DFT results

MnNi₃Si₈ in #221 by r2SCAN -> modulus of elasticity in shear 69 GPa, Young modulus 181 GPa
NbMnSi in #62 by r2SCAN -> modulus of elasticity in shear 123 GPa, Young modulus 301 GPa
Mn₉Te₂Cl₁₆ in #58 by r2SCAN+rVV10 -> modulus of elasticity in shear 21 GPa, Young modulus 55 GPa
W₃MnRh₄ in #25 by r2SCAN -> modulus of elasticity in shear 121 GPa, Young modulus 314 GPa
Sc₂₄Ru₁₂Cd₅Zn₇ in #99 by r2SCAN+rVV10 -> modulus of elasticity in shear 48 GPa, Young modulus 126 GPa
Mn2BiSb in Pmmn by r2SCAN -> modulus of elasticity in shear 29 GPa, Young modulus 74 GPa
CuFe₂SnC₂O₄F₁₂ in #15 by r2SCAN+rVV10 -> modulus of elasticity in shear 25 GPa, Young modulus 65 GPa
MnGa in #51 by r2SCAN -> modulus of elasticity in shear 61 GPa, Young modulus 151 GPa